CrMnIrSi (chromium manganese iridium silicide) (F-43m), As_{Si}, 1 in 8
functional: DFT (r2SCAN)
density of electronic states g(E) within roughly 0.4 eV on either side of the Fermi level: 0.437 states/eV per atom
spin polarisation in the vicinity of the Fermi level: 42.46 %
net magnetic moment of the simulation cell (spin only): 64.86 Bohr magnetons
largest on-site spin moment: 3.991 Bohr magnetons

La2Pt5Zn5 intermetallic (Pmmm), neutral V_{La} (next to 6 Pt and 12 Zn), 24-atom cell
functional: hybrid DFT (HSE06)
density of electronic states g(E) within roughly 0.4 eV on either side of the Fermi level: 0.331 states/eV per atom